the gas-phase dissociation SeH(SMe) → SeH + SMe was studied in B2GP-PLYP-D3(BJ)//ωB97X-D3(BJ) (remark: not checked against measurements), where its bond dissociation energy D_0 equals 2.28 eV.
YReB4 (Pbam) (r2SCAN structure, axes c < a < b) was studied in LAK, where its Sharvin conductance per unit area through the (001) plane equals 0.237 ×10¹⁵ S/m², its Sharvin conductance per unit area through the (100) plane equals 0.287 ×10¹⁵ S/m², its Sharvin conductance per unit area through the (010) plane equals 0.194 ×10¹⁵ S/m², its Sharvin conductance per unit area through the (110) plane equals 0.273 ×10¹⁵ S/m², its Sharvin conductance per unit area through the (101) plane equals 0.266 ×10¹⁵ S/m² and its Sharvin conductance per unit area through the (011) plane equals 0.237 ×10¹⁵ S/m².
The reaction Co* + 2 Cl* + 2 NMe3(g) → Co vacancy + CoCl2(NMe3)2(g) at a top Co atom (originally bonded to 5 Cl) on CoCl2(10-14) slab (1.49 nm² cell) was studied in ωB97M-V//r²SCAN+rVV10 (remark: not checked against measurements), where its overall reaction energy per atom removed equals 0.40 eV.
Within vdW-DF2, CoCp2 adsorbed on bare Ir(111) (coverage 0.98 per nm², intact) (remark: the same calculation in r2SCAN+rVV10 missed its lab check; partly dissociated, with a bond stretched by over 18%) is found to have an adsorbate binding energy Eb (more negative = stronger binding) of -0.97 eV.
A vacancy of Hf next to a vacancy of O in monoclinic HfO2 (P21/c) (in its lowest form at each charge) was studied in DFT (r2SCAN) (remark: not checked against measurements), where its relaxation volume (charge state -3, electron reservoir at the VBM) equals 8.4 Å^3 and its charge-state -3 relaxation volume, Fermi level pinned to the conduction band edge equals 5.7 Å^3.
Within ωB97M-V//ωB97X-D3(BJ), the gas-phase dissociation GeHEt2 → GeHEt + C2H5 (remark: not checked against measurements) is found to have a bond dissociation energy D_0 of 1.90 eV.
Within TASK, an O vacancy with added 2 H near the interface of amorphous Al2O3 on amorphous InGaZn4O7 (2.2 Å into the amorphous InGaZn4O7 from interface 1) (remark: one site in one model; one charge is only metastable; the same calculation in HSE06 missed its lab check) is found to have an E(+2/+1) − EV, with EV of amorphous InGaZn4O7 of 3.43 eV.
Within r²SCAN+rVV10 on r²SCAN geometries, an extra Al atom in amorphous MgSiO3 (charge +1, Fermi level at mid-gap, mean over cells' lowest sites) (remark: not checked against measurements; a learned potential made the glass) is found to have an E_sol (ref. bulk Al) of -1.12 eV and an incorporation energy relative to an isolated Al atom of -4.86 eV.
Within DFT (r2SCAN), an In atom (bonded to 6 O at 2.11 to 2.41 Å) in amorphous InGaZnO4 (cooled at 270 K/ps) (defect-free, quenched sample 7) (remark: such values missed their lab check, which had only other elements; a learned potential made the glass; the sign means little, as η is near 1) is found to have a ¹¹⁵In NMR quadrupolar coupling parameter C_Q of 167 MHz and an electric field gradient asymmetry parameter of 0.94.
the gas-phase dissociative electron attachment e⁻ + LaH2(OH) → LaH(OH) + H⁻ was studied in ωB97M-V//ωB97X-D3(BJ) (remark: not checked against measurements), where its minimum energy thermochemically required for the reaction at 0 K equals 2.20 eV.
adsorbed Al(N(CH3)3) fragment on the mixed Al–Ir-terminated (110) facet of IrAl was studied in rev-vdW-DF2, where its d(Al_ads–Ir_surf), shortest equals 2.37 Å, its nearest-neighbor distance from adsorbate Al to surface Al equals 2.83 Å, its intra-adsorbate Al–N bond length equals 2.03 Å and its intra-adsorbate C–N bond length equals 1.49 Å.
Within LAK on r²SCAN geometries, an H atom (neighbours Zn at 1.68 Å (which has 3 O), In at 1.83 Å (5 O); nearest O at 2.51 and 2.55 Å) at an O vacancy holding one H (charge -1; as H on metal; the missing O was bonded to 3 In and 1 Zn; nearest metals Zn at 1.7 Å, In at 2.1 Å, In at 2.4 Å, In at 2.5 Å and In at 3.5 Å) in amorphous oxide with a metal composition of In:Ga:Zn = 3:1:2 (remark: such values missed their lab check, which had only other elements; a learned potential made the glass; it may ionize in a larger cell; metals trap two of the electrons, and in HSE06 such forms are almost never as stable as charge +1) is found to have a NQCC C_Q for ²H of 0.057 MHz and an electric field gradient asymmetry parameter of 0.59.
the aqueous SiH3-NHSiH3 + OH⁻ reaction (Si–N cleavage, cluster model of hydrogen-rich nitride or polysilazane) (3 further explicit waters, etchant at 1 mol/L, associative path) was studied in ωB97M-V/C-PCM//B3LYP-D4 (remark: this method missed its lab check; the change with temperature is unreliable; ωB97M-V's Si-N barriers are far below those from measured etch rates), where its log10 of the Eyring rate constant per bond (s⁻¹) at 80 °C and 1 M etchant equals 5.2.
the elementary step CHCHO* + * → C2H2* + O* on Ru(10-11) was studied in harmonic transition-state theory on optB88-vdW//rev-vdW-DF2 (remark: the same calculation in rev-vdW-DF2 missed its lab check on barriers), where its log10 of the forward rate constant in s⁻¹ at 200 °C equals 7.3, its log10 of the forward rate constant in s⁻¹ at 300 °C equals 8.3, its log10 of the forward rate constant in s⁻¹ at 400 °C equals 9.1 and its log10 of the reverse rate constant in s⁻¹ at 300 °C, per site at unit coverages equals -0.3.
[Ga(C3H5NO2S)(H2O)3]+ in aqueous media (octahedral, singlet, ligand bound by 1 amine N, 1 carboxyl O and 1 thiol S; ligand, in any protonation state: L-cysteinate) was studied in ωB97M-V/SMD//B3LYP-D4 with no outer waters, where its intrinsic atomic orbital partial charge on gallium equals 1.11 e, its intrinsic atomic orbital charge on the L-cysteinate ligand equals -0.78 e, its mean IAO fragment charge per aquo ligand equals 0.22 e and its charge of the most positive hydrogen atom in the intrinsic atomic orbital basis equals 0.447 e.
Within transition-state theory on r²SCAN+rVV10, the reaction [C5H7O2]* + Ru(tmm)(CO)3 → [C5H7O2]Ru(tmm)(CO)2* + CO (Ru(tmm)(CO)3 = tricarbonyl(trimethylenemethane)ruthenium) at a full inhibitor layer of acetylacetone (enol) (bound by Hacac + OH* → C5H7O2* + H2O; 2.8 per nm²) on OH-covered Cu2O(100) (5.6 bridging OH per nm²), a model for native Cu oxide (1.43 nm² cell, gas at 10 Pa) (remark: not checked against measurements; an unconfirmed saddle; the separated products may be too high; with estimated vibrations) is found to have a log10 of the net rate per site in s⁻¹ at 150 °C, ignoring competing reactions of -23.0, a log10 of the net rate per site in s⁻¹ at 250 °C, ignoring competing reactions of -18.9 and a log10 of the net rate per site in s⁻¹ at 350 °C, ignoring competing reactions of -16.0.
Within ωB97M-V//ωB97X-D3(BJ), electron-attachment-induced dissociation of gaseous GeCl into Ge⁻ and a neutral chlorine atom (remark: not checked against measurements) is found to have a minimum energy thermochemically required for the reaction at 0 K of 2.91 eV.
The V_Ta–H complex in TaN (P-62m) (the lowest of the inequivalent Ta sites, H next to 3 Ta and 6 N) was studied in DFT (r2SCAN) (remark: rough, from a coarse k-mesh), where its Ω_rel equals -2.0 Å^3.
Within B2GP-PLYP-D3(BJ)//ωB97X-D3(BJ), gaseous Ir(iPr-amd)⁻ (doublet, rearranged, anion of: (N,N'-diisopropylacetamidinato)iridium) (remark: a ground state's spin is unsure; spin-contaminated) is found to have an electronic energy difference E(quartet) − E(doublet) of -0.05 eV.
Within DFT (r2SCAN), one extra Ga atom in organosilicate glass (SiCOH) with a 1:1 methyl:Si ratio (charge +1, Fermi level at mid-gap, mean over cells' lowest sites) (remark: not checked against measurements; the glass is a bond-switching model) is found to have an E_sol (ref. bulk Ga) of 1.65 eV and an incorporation energy relative to an isolated Ga atom of -1.18 eV.
A C atom (bonded to H, 2 C and Mg; one of 5 alike) of intact adsorbed MgCp2 on hydroxylated α-Al2O3(0001) (15.3 bridging OH/nm²) (coverage 0.73 per nm²) was studied in HSE06 ΔSCF on r²SCAN+rVV10 geometries (remark: not checked against measurements; partly dissociated, with a bond stretched by over 18%), where its ΔEB(C 1s) relative to C bound to H, 2 C and Mg in the free Mg(C5H5)2 molecule equals -2.19 eV.
Within DFT-PBEsol, RP Ca3Zr2O7 ((001) film at 0% biaxial strain, space group Cmc21, the ideal Ruddlesden-Popper cell's axes a ≤ b, single domain at 0 K and fixed strain) (remark: not checked against measurements) is found to have a mean static dielectric constant ε0 of 27.2, an out-of-plane static dielectric constant of 23.7, an a-axis static dielectric constant of 28.9, a static permittivity in the b direction of 28.9 and a static k value in the c direction of 23.7.
the gas-phase reaction Ti(C5Me5)(OEt)3 → Ti(C5Me5)(OEt)2 + OEt was studied in PBE0-D3(BJ) (remark: not checked against measurements), where its BDE_298 equals 340.1 kJ/mol and its ΔrS(298 K, 1 bar) equals 207 J/(mol K).
A surface O atom (bonded to 3 Zr; 2.5 Å below the surface's top heavy atom; one of 3 alike) of pristine (-111) facet of m-ZrO2 was studied in HSE06 ΔSCF on r²SCAN+rVV10 geometries (remark: its lab check passed, but had no case like this), where its oxygen 1s ionisation energy referred to the vacuum level and calibrated against one measured line equals 534.97 eV and its XPS chemical shift of O 1s from the substrate component equals -0.21 eV.
Within DFT (LDA), Pca2₁ Hf0.5Zr0.5O2 with Sc on 12.5% and Nb on 12.5% of the cation sites (stress-free, one quasi-random Hf12Zr12Sc4Nb4O64 cell) is found to have an average low-frequency dielectric constant at constant strain of 24.4, an εa at fixed strain (static, long axis) of 21.8, a static dielectric constant along b at fixed strain of 26.7 and an ε33^S (static, polar axis c) of 24.6.
Within r²SCAN+rVV10, the etch step *Ga + *OH + HCl(g) → *Ga-Cl + H2O(g) (HCl turning OH into H2O) on GaN(10-10) with all top-layer Ga and N atoms singly terminated by OH and H, respectively (0.99 nm² cell) is found to have a length of the new gallium–chlorine bond in the reaction product of 2.20 Å.
OH-covered Si/Ti-terminated C54-TiSi2(131) (a < b < c setting) (1.11 nm² cell) was studied in RPBE//rev-vdW-DF2 (remark: not checked against measurements; the surface itself rearranges; at best metastable in rev-vdW-DF2), where its average formation energy per adsorbate with respect to H2O and H2 gases, 13.6 adsorbates/nm² equals -0.46 eV, its average formation energy per adsorbate with respect to H2O and H2 gases, 14.5 adsorbates/nm² equals -0.42 eV and its average formation energy per adsorbate with respect to H2O and H2 gases, 15.4 adsorbates/nm² equals -0.30 eV.
Within LAK on r²SCAN geometries, the perfect 0° (screw) dislocation in InAs (F-43m) (Burgers vector 1/2⟨110⟩, line along ⟨110⟩, core structure: shuffle set, in the middle of a six-membered ring, dipole array with cores 21 Å apart) (remark: not checked against measurements; the cell has little or no gap, so it may not be converged) is found to have a total dislocation energy per unit length, core plus elastic of 0.652 eV/Å.
C at the Σ13 (431)[-111] symmetric tilt grain boundary in bcc Mo (one solute atom per 1.01 nm²) was studied in RPBE (remark: only its sign in r2SCAN was checked against measurements), where its Rice-Wang change in work of separation per solute atom, solute left in its as-cleaved position (negative if embrittling) equals 0.16 eV.
Within TASK on r²SCAN geometries, InP:Ge (F-43m, N_Ge = 6.1×10²⁰ cm⁻³, 3.12% of P sites) (periodic array of neutral dopants, at the undoped r2SCAN+rVV10 lattice, no spin-orbit coupling) (remark: not checked against measurements) is found to have an unfolded spectral weight at the Fermi wave vector kF of 69 %, a Ge character of the band at the Fermi surface of 13 % and a projected weight of the undoped band on the atom to be replaced, at the Fermi surface of 2.3 %.
Cd on C's site in C (Fd-3m) (charge -2, no free-carrier scattering, 1e20 defects/cm³) was studied in r²SCAN + T-matrix and Boltzmann transport (remark: this method missed its lab check on dopants that give free carriers), where its κL (300 K, boundary MFP 20 nm) equals 60.9 W m⁻¹ K⁻¹, its κL (300 K, boundary MFP 100 nm) equals 159 W m⁻¹ K⁻¹ and its κL (300 K, boundary MFP 1000 nm) equals 285 W m⁻¹ K⁻¹.
La on C's site in 4H-SiC (P63mc) (on the 2b site with 4 Si neighbours at a mean 1.88 Å, in the growth that favours it most, with chemical potentials relative to the elements of -1.03 eV for La and -0.01 eV for C) was studied in r²SCAN with HSE06 band edges (remark: not converged with the cell's size; not checked against measurements), where its defect formation energy at the valence band maximum (q = +2) equals 9.41 eV, its defect formation energy at the valence band maximum (q = +1) equals 11.20 eV, its defect formation energy at the valence band maximum (q = 0) equals 13.20 eV, its defect formation energy at the valence band maximum (q = -1) equals 15.54 eV, its defect formation energy at the valence band maximum (q = -2) equals 19.02 eV and its formation energy for EF in the middle of the band gap equals 12.55 eV.